{"formula": "LiYBr4", "sg": "C2/m, No. 12", "xc": "HSE06+D3", "mean bond length between the Br site and its 3 nearest neighbours [angstrom]": 2.788}
{"formula": "LiScBr4", "sg": "P2/m, No. 10", "xc": "HSE06+D3", "mean bond length between the Br site and its 3 nearest neighbours [angstrom]": 2.690}
{"formula": "BiSbTe2Br2", "sg": "Pm, No. 6", "xc": "HSE06+D3", "mean bond length between the Br site and its 3 nearest neighbours [angstrom]": 3.063}